First-principles data

formula; space group; case; functional; remark; largest atomic spin magnetic moment [Bohr magnetons]
ZnCuMo2O8; P-1, No. 2; P = 8 GPa; PBEsol; -; 0.394
C6H8Cl6Cu2N4; P-1, No. 2; -; LDA; not the ground state; 0.000
RbAgRuCl6; P312, No. 149; in the KAgRuCl6 lattice; HLE17; doubtful: the cells may be in different spin or electronic states, so their differences needn't come from the stated change; 1.560
TlNiAlF6; P312; +2.4% biaxial strain in the (0001) plane; WC; -; 1.701